Computed values

r²SCAN run on InGaZnO4 (P2/m), Al on Zn's site next to N on O's site, with its cations ordered, in its lowest form at each charge (remark: not checked against measurements) finished: lowest principal value of the elastic dipole (positive if it expands the crystal) (charge 0) = -6.2 eV, middle principal value of the elastic dipole (positive if it expands the crystal) (charge 0) = -5.6 eV, highest principal value of the elastic dipole (positive if it expands the crystal) (charge 0) = -2.4 eV
rev-vdW-DF2 run on SiCl4 adsorbed on Mo(110), with half a layer of O in threefold hollows (2×1), coverage 0.89 per nm², intact (remark: not checked against measurements; at best metastable, as a reacted form is lower in r2SCAN+rVV10) finished: adsorption energy (negative if bound) = -0.44 eV
r2SCAN+rVV10 run on P42/nmc-phase HfO2 whose cation sites are 3.12% Sr and whose O sites are 1.56% vacant, the vacancies compensating the dopant, clamped to the polar phase's (111) plane at +3% biaxial strain, in its own lowest orientation, one quasi-random Hf31SrO63 cell (remark: this method missed its lab check; the tetragonal cell is distorted, and is tetragonal only on average) finished: mean static permittivity (at fixed strain) = 25.0, static permittivity normal to the film (at fixed strain, with its fourfold axis at about 55° to the film's normal) = 21.2, lowest principal static permittivity (at fixed strain) = 20.2, middle principal static permittivity (at fixed strain) = 25.1, highest principal static permittivity (at fixed strain) = 29.7
scalar-relativistic r2SCAN run on an isolated pair of neutral Co and Kr atoms, lowest electronic state found, spin-unrestricted finished: expectation value of S² (1.2 Å apart) = 0.75, expectation value of S² (1.3 Å apart) = 0.75, expectation value of S² (1.4 Å apart) = 0.76, expectation value of S² (1.5 Å apart) = 0.76, expectation value of S² (1.6 Å apart) = 0.79, expectation value of S² (1.8 Å apart) = 1.09